| Compound | Space group | Case | Functional | Remark | Result |
|---|---|---|---|---|---|
| monoclinic HfO₂ | - | vanadium substituting for Hf, net magnetization 1 μB (q = 0), 2 μB (q = -1) | HISS | this method missed its lab check | ε(1-/0) − E_v 2.59 eV; E_c − ε(1-/0) 3.98 eV |
| 4H-SiC | P6₃mc | V_C-Cl_C, C(h)–C(h) pair, M = 0 μB (q = +1), M = 1 μB (q = 0) | DD-r2SCAN | - | ε(0/1+) − E_v 2.65 eV; E_c − ε(0/1+) 0.85 eV |
| beta-Si3N4 | P63/m | Au on Si's site, net spin 1 μB at charge 0 and 0 μB at charge -1 | HISS | the spin is unsure; this method missed its lab check | ε(1-/0) − E_v 1.59 eV; E_c − ε(1-/0) 5.03 eV |